Simulation summary

r2SCAN, at 300 K with vibrations predicts that tetragonal Mg2ZnN2 (I4/mmm) has a r2SCAN volume at 300 K including vibrational effects of 12.05 Å³ per atom.
a learned potential, quasi-harmonic to first order, on a structure that the potential relaxed and DFT didn't predicts that orthorhombic TiGeO4 (Cmmm) has a coefficient of linear thermal expansion parallel to c at 300 K (machine learning force field) of 4.6 ppm/°C.